Calculated properties

OsTiP in P-62m, hexagonal by r2SCAN meta-GGA → E_form -0.91 eV per atom